compound; symmetry; case; method; remark; result
amorphous 3:1:2 indium-gallium-zinc oxide; -; "O atom (bonded to 3 In and 1 Zn; 2.54 Å from the defect) at interstitial H (charge -1; as H on metal; nearest metals Ga at 1.8 Å, In at 1.8 Å, Zn at 2.9 Å, In at 3.0 Å and In at 3.3 Å)"; DFT (r2SCAN); "such values missed their lab check; a learned potential made the glass; usually not the lowest form at this charge"; "quadrupole coupling C_Q of ¹⁷O 2.18 MHz; field-gradient asymmetry η 0.69"
CH₃CCH₂ adsorbed on the W (110) facet; -; -; optB88-vdW//rev-vdW-DF2; the same calculation in rev-vdW-DF2 missed its lab check; formation energy (against CH4(g) and H2(g)) 1.20 eV
free-standing 2H-MoSe₂ monolayer with C at the Se site; -; -; hybrid DFT (HSE06); "a lower bound, as the guest's own compounds aren't counted; not checked against measurements"; "formation energy when neutral (Mo-rich, with C from graphite) 2.30 eV; formation energy when neutral (Se-rich, with C from graphite) 3.45 eV"
amorphous 4:2:3 indium-gallium-zinc oxide; -; O atom (bonded to 3 In and 1 Zn at 2.02 to 2.33 Å), pristine structure from quench run 1; HSE06 on r²SCAN geometries; "such values missed their lab check; a learned potential made the glass"; quadrupole coupling C_Q of ¹⁷O -1.92 MHz
non-crystalline InGaZnO₄ formed by cooling at 270 kelvin per picosecond; -; "O atom (bonded to 1 In, 1 Ga and 2 Zn; to 1 In, 1 Ga and 1 Zn without the defect; 2.52 Å from the defect) at an O vacancy holding one H (charge -1; as H on metal; the missing O was bonded to 1 In, 1 Ga and 1 Zn; nearest metals Zn at 1.6 Å, In at 2.0 Å, Ga at 2.5 Å, Zn at 3.1 Å and Zn at 3.5 Å)"; LAK on r²SCAN geometries; "such values missed their lab check; a learned potential made the glass; it may ionize in a larger cell; metals trap two of the electrons, and in HSE06 such forms are almost never as stable as charge +1; includes a lasting rearrangement of the glass"; quadrupole coupling C_Q of ¹⁷O -2.00 MHz
gaseous Zr(CH2tBu)Cl3; -; name: trichloro(neopentyl)zirconium; ωB97M-V//ωB97X-D3(BJ); -; "Zr 4d share of the extra electron's orbital in the relaxed anion 75 %; Cl 3p share of the extra electron's orbital in the relaxed anion 9 %; Zr 5s share of the extra electron's orbital in the relaxed anion 6 %; share of the extra electron's orbital in the relaxed anion that lies outside the free atoms' occupied shells 6 %; root-mean-square radius of the extra electron's orbital in the relaxed anion 1.6 Å"
zincblende Si₀.₅Ge₀.₅; -; germanium–silicon divacancy, an ordered alloy, charge -1, spin 1/2, about C1 symmetry, nucleus: Si with 3 Ge at 2.41 to 2.50 Å, 4.42 Å from the atom with the most spin; PBEsol on HSE06 geometries; "the ground state is unsure; sensitive to the k-mesh; rough, as it's sensitive to the k-mesh; the isotropic part lacks core polarization"; "isotropic ²⁹Si hyperfine coupling a -86.8 MHz; axial ²⁹Si hyperfine coupling b (A∥ = a + 2b) -3.93 MHz"
amorphous 2:1:3 indium-gallium-zinc oxide; -; "O atom (bonded to 1 In and 3 Zn; 3.24 Å from the defect) at interstitial H (charge -1; as H on metal; nearest metals In at 1.8 Å, In at 2.5 Å, In at 2.9 Å, In at 3.2 Å and Zn at 3.3 Å)"; DFT (r2SCAN); "not checked against measurements; a learned potential made the glass; usually not the lowest form at this charge; without the cell's charged background, about 0.2 eV higher per unit of positive charge; with the core hole its sign may differ"; "initial-state O 1s binding-energy shift (relative to its element's mean in the defect-free film) 0.23 eV; initial-state O 1s binding-energy shift (relative to the same atom without the defect) 0.20 eV"
(2,4-dimethylpentadienyl)(ethylcyclopentadienyl)ruthenium adsorbed on amorphous SiO2 with 2.1 OSiMe3 and 2.1 OH per nm²; -; molecularly adsorbed at 0.69 per nm²; rev-vdW-DF2//r²SCAN+rVV10; "not checked against measurements; distant slab atoms move, so it may depend on the cell's size; one small patch, and a learned potential made the glass; the surface is metastable, as it has a lower form"; adsorption energy (negative if bound) -0.71 eV
gas-phase reaction ZnMe(OiPr) → ZnMe + OiPr; -; -; a collision-limit estimate on r²SCAN-D4//PBE0-D3(BJ); not checked against measurements; "log10 of an upper bound on the high-pressure rate constant in s⁻¹ (200 °C) -20.8; log10 of an upper bound on the high-pressure rate constant in s⁻¹ (300 °C) -13.9; log10 of an upper bound on the high-pressure rate constant in s⁻¹ (400 °C) -9.1"
dissociative attachment process e + BaF₂ → F + BaF⁻ in the gas phase; -; -; B2GP-PLYP-D3(BJ)//ωB97X-D3(BJ); not checked against measurements; thermochemical threshold energy at 0 K 5.20 eV
EtCp/Rh(111); -; supercell area of 1.01 nm²; optB88-vdW//rev-vdW-DF2; "not checked against measurements; a forced packing, past saturation"; mean formation energy per adsorbate (4.0 per nm², against CH4(g) and H2(g)) 5.90 eV
Si(001)-(2×1):H surface with SB steps of the rebonded type, bare only at the reaction site; -; reaction Ge2H6(g) → GeH3* + GeH3* (dissociative adsorption) at two neighbouring rebonded atoms at a step's foot (bare Si and bare Si), 4.73 nm² supercell; r²SCAN+rVV10; -; "zero-point correction to the activation barrier (from the adsorbed state) -0.04 eV; zero-point correction to the transition-state energy (relative to the separated reactants) -0.05 eV; zero-point correction to the adsorption energy before reaction -0.01 eV"
amorphous HfO₂ film surface with an areal OH density of 6.7/nm²; -; "MoO2Cl2 adsorbed on a full inhibitor layer of butylphosphonic acid (bound by BuPO3H2 + OH* → PC4H10O3* + H2O; 3.3 per nm²), surface cell area 1.19 nm²"; transition-state theory on ωB97M-V//r²SCAN+rVV10; "not checked against measurements; one patch of a glass that a learned potential made; the reference layer relaxed to a lower form; with estimated vibrations"; "Arrhenius activation energy of molecular desorption (400 °C) 0.75 eV; log10 of the rate constant of molecular desorption in s⁻¹ (250 °C) 10.5; log10 of the rate constant of molecular desorption in s⁻¹ (400 °C) 12.1; log10 of the rate constant of molecular desorption in s⁻¹ (550 °C) 13.2"
dissociation of AlCl₃(CO) into AlCl₂(CO) and Cl in the gas phase; -; -; ωB97M-V//ωB97X-D3(BJ); not checked against measurements; bond dissociation energy at 0 K 5.10 eV
intermediate of the gas-phase reaction Hf(MeCp)2(CH3)2 + HOSiH2OSiH2OH → Hf(OSiH2OSiH2OH)(MeCp)(CH3)2 + MeCpH; -; "singlet, whose only reacting bonds are the old H-O and the new Hf-O and the new H-C; path: direct proton transfer from the second OH; second reactant: a molecular model of a pair of neighbouring silanols; surface modeled: silica; MeCpH: 1-methylcyclopentadiene"; r²SCAN-D4//ωB97X-D3(BJ); not checked against measurements; enthalpy at 298 K relative to the separated reactants -58.3 kJ/mol
alpha′-Ag3In; Pm-3m; -; RPBE; not checked against measurements; "Fermi surface area summed over both spins 32.2 Å⁻²; mean Fermi velocity 12.7 ×10⁵ m/s; density of states at the Fermi level 0.326 states/(eV atom)"
initially clean bixbyite Y₂O₃(111) after adsorption of 9.3 HCl/nm²; -; 1.94 nm² supercell; r²SCAN+rVV10; a rebuilt layer, which a real surface needn't reach; "mean Bader charge before the modification (lifted surface O bonded to 2 H of the added atoms) -1.45 e; mean Bader charge after the modification (lifted surface O bonded to 2 H of the added atoms) -1.22 e; mean length of the intact back bonds to Y before the modification (lifted surface O bonded to 2 H of the added atoms) 2.165 Å; mean length of the intact back bonds to Y after the modification (lifted surface O bonded to 2 H of the added atoms) 2.309 Å"
isolated Kr⁰–W⁰ atom pair; -; lowest electronic state found, relative to the separated-atom limit; scalar-relativistic PBE0; "not checked against measurements; lacks spin-orbit coupling, which matters here"; "interaction energy (1.1 Å apart) 144.2 eV; interaction energy (1.2 Å apart) 94.91 eV; interaction energy (1.3 Å apart) 63.69 eV; interaction energy (1.4 Å apart) 42.82 eV; interaction energy (1.5 Å apart) 28.70 eV; interaction energy (1.6 Å apart) 19.27 eV"
gaseous GeF2Br2⁺; -; doublet, cation of: dibromodifluorogermane; ωB97X-D3(BJ); -; "Hirshfeld charge on the Ge atom 0.68 e; Hirshfeld charge on each F atom -0.14 e; Hirshfeld charge on each Br atom 0.30 e; Hirshfeld spin population on the Ge atom 0.01; Hirshfeld spin population on each F atom 0.00; Hirshfeld spin population on each Br atom 0.50"
SiO2 on 4H-SiC(1-100); -; "C atom (bonded to 4 Si at 1.88 to 1.89 Å; 0.3 Å into the 4H-SiC from the interface) in a stack"; HSE06 ΔSCF; "atoms' shifts narrowly missed their lab check; one small model of the interface"; core-level C 1s binding-energy shift (relative to the mean line inside the 4H-SiC) 0.25 eV
reaction Ir(MeCp)(cod)(g) + 75/2 H2O2(g) → Ir(s) + 14 CO2(g) + 47 H2O(g); -; cod: 1,5-cyclooctadiene; r²SCAN+rVV10//rev-vdW-DF2; this method missed its lab check, putting depositions too far uphill; "electronic reaction energy -120.18 eV; reaction free energy with each gas at 1 bar (200 °C) -135.75 eV; reaction free energy with each gas at 1 bar (300 °C) -138.83 eV; reaction free energy with each gas at 1 bar (400 °C) -141.82 eV"
gaseous ZnEt(NEt2); -; name: (diethylamido)(ethyl)zinc; binary-encounter-Bethe (BEB) theory on Hartree-Fock orbitals with an ωB97M-V threshold; not checked against measurements; "total electron-impact ionization cross section at 8 eV 0.145 Å²; total electron-impact ionization cross section at 10 eV 0.611 Å²; total electron-impact ionization cross section at 12 eV 1.28 Å²; total electron-impact ionization cross section at 15 eV 3.06 Å²; total electron-impact ionization cross section at 20 eV 7.53 Å²; total electron-impact ionization cross section at 30 eV 14.3 Å²"
polar orthorhombic Hf₀.₅Zr₀.₅O₂ with Sn substituting for 6.25% of the cations; -; ε_biax = -2%, (001) film, one Hf₁₅Zr₁₅Sn₂O₆₄ SQS, monodomain, axes: 1 long, 3 along P (P = 0 in fluorite); r²SCAN+rVV10; not checked against measurements; "piezoelectric constant e33 -1.02 C/m²; piezoelectric constant e31 -1.12 C/m²; piezoelectric constant e32 -1.72 C/m²; piezoelectric constant e15 -0.10 C/m²; piezoelectric constant e24 0.74 C/m²"
bixbyite In2O3; Ia-3; Mn on In's site, charge +1, spin 3/2, on the In site with 6 O at a mean 2.18 Å, about S6 symmetry, nucleus: Mn with 6 O at 1.96 Å, part of the defect and with the most spin; hybrid DFT (HSE06); "transition-metal guests' couplings missed their lab check; the orbital term is left out, and may be large"; "principal ⁵⁵Mn hyperfine value (smallest in size) -107 MHz; principal ⁵⁵Mn hyperfine value (middle in size) -127 MHz; principal ⁵⁵Mn hyperfine value (largest in size) -127 MHz; core-polarization part of the isotropic ⁵⁵Mn hyperfine coupling -272 MHz"
bimolecular gas-phase abstraction step NH₂ + SiHCl₃ → NH₃ + SiCl₃; -; -; transition-state theory with Eckart tunneling on CCSD(T)//ωB97X-D3(BJ); this method's rates of abstraction were about tenfold off measurements; "log10 of the rate constant in cm³ molecule⁻¹ s⁻¹ (100 °C, high-pressure limit) -15.4; log10 of the rate constant in cm³ molecule⁻¹ s⁻¹ (200 °C, high-pressure limit) -14.8; log10 of the rate constant in cm³ molecule⁻¹ s⁻¹ (300 °C, high-pressure limit) -14.4; log10 of the rate constant in cm³ molecule⁻¹ s⁻¹ (400 °C, high-pressure limit) -14.1"
isolated Ar⁰–Se⁰ atom pair; -; lowest-energy state found, classical scattering from the repulsive branch, as a function of c.m. collision energy; scalar-relativistic PBE0; not checked against measurements; "momentum-transfer cross section (at 100 eV) 3.91 Å²; momentum-transfer cross section (at 300 eV) 2.30 Å²; momentum-transfer cross section (at 1000 eV) 1.11 Å²; momentum-transfer cross section (at 3000 eV) 0.539 Å²"
cubic Mo₃Al; Pm3̄n; Cl bound to the Mo vacancy; r²SCAN+rVV10 on rescaled r²SCAN geometries; not checked against measurements; "log10 of the vacancies per host atom needed to trap half of the Cl (100 °C) -82.9; log10 of the vacancies per host atom needed to trap half of the Cl (400 °C) -46.5; log10 of the vacancies per host atom needed to trap half of the Cl (800 °C) -29.7"
Pca2₁ ZrO₂ with 6.25% Y on cation sites, compensated by vacancies on 1.56% of O sites; -; (111) layer under equibiaxial strain of -1%, one Zr₃₀Y₂O₆₃ special quasi-random cell, domain-wall-free polarization reversal through the tetragonal phase; DFT (r2SCAN); not checked against measurements; "switching barrier 32.0 meV per formula unit; energy of the reversed state relative to the start, with the dopants left in place 15.2 meV per formula unit; spontaneous polarization (half the charge switched along c) 48.0 μC/cm²"
rhombohedral YOF; R3̄m; phosphorus dopant on a fluorine site; hybrid DFT (HSE06); -; "distance from the P atom to its nearest neighbour, O (charge 0) 1.80 Å; displacement of the P atom from the lattice site (charge 0) 0.81 Å; distance from the P atom to its nearest neighbour, Y (charge -1) 2.55 Å; displacement of the P atom from the lattice site (charge -1) 0.13 Å; distance from the P atom to its nearest neighbour, Y (charge -2) 2.49 Å; displacement of the P atom from the lattice site (charge -2) 0.12 Å"
tetragonal WSi₂; I4/mmm; vacancy-mediated molybdenum diffusion, substitutional on the W site, paired with V_W; optB86b-vdW on r²SCAN geometries; "not checked against measurements; may not be converged with the cell's size; a structure wasn't relaxed in its final electronic state"; solute-vacancy binding energy (positive if they attract) 0.02 eV
C adatom on Mo(321); -; -; rev-vdW-DF2; -; "net Bader charge on the adsorbate -1.18 e; work function change on adsorption (one adsorbate per 1.11 nm²) 0.06 eV; highest harmonic wavenumber of the adsorbate 482 cm-1"